Calculated properties

formula & system & theory & remark & energy released on binding a free O atom, with the defect in charge state +1 both before and after [eV] & energy required to remove the bound O as a free atom when the Fermi level lies at the 4H-SiC valence band maximum (VBM) [eV] \\
\hline
C dangling bond (backed by three C, a C on a Si site of the top layer) with added O near the interface of SiO2 on the polar faces of 4H-SiC (model 4) & distance from interface 1 1.1 Å, within 4H-SiC, (0001) Si-face in contact with SiO₂ & HISS & one site in one model; the site was built around H, so may be tight; a lower structure may be missing; the passivant also bonds to other atoms; the defect moves or rebonds away from this site; not checked against measurements & 4.11 & 4.11 \\